First-principles data

Compound	Symmetry	System	Functional	Remark	Initial-state chemical shift of the oxygen 1s binding energy for one atom 3.1 Å from the centre of the defect, referenced to the perfect lattice [eV]	Initial-state ΔE_B(O 1s), defective minus perfect crystal, for a single atom 3.3 Å from the defect centre (lower signed value of 2 site types there) [eV]	Initial-state chemical shift of the oxygen 1s binding energy, referenced to the perfect lattice, for the atom with the higher value of 2 distinct kinds lying 3.3 Å from the centre of the defect [eV]	Initial-state chemical shift of the oxygen 1s binding energy for one atom 4.4 Å from the centre of the defect, referenced to the perfect lattice [eV]
monoclinic ZrO2	P2_1/c	C–H complex (C_O–H_i), defect charge +3, O site with CN = 3, host d(O–Zr) = 2.05–2.16 Å	DFT-r2SCAN	such values missed their lab check	0.69	0.49	0.61	0.73